DFT results

Formula & Space group & System & Functional & Remark & Result \\
\hline
Si & Fd-3m, #227 & ordered alloy with Ti substituting for 1 of 16 Si atoms, cell formula Si₁₅Ti, SG F-43m, charge 0, shear plane (111), shear direction [11-2], other σij = 0 & GGA-PBEsol & not checked against measurements; the structure may change to another form before the highest stress; the unstrained cell is only metastable, so the peak may mark the guest's rearrangement and not the crystal's failure; earlier instabilities weren't tested & engineering shear strain at the peak stress 26.2 %; change in the ideal shear strength from the pure host's -35.6 % \\
cluster of 3 Zn atoms on Ti(0001) & - & unreacted with the surface & GGA-PBEsol & the same calculation in r2SCAN+rVV10 missed its lab check; the program warned about an electronic state; the slab's magnetism may be an artefact & energy of the heaped or upright form less the flat-lying form 1.27 eV \\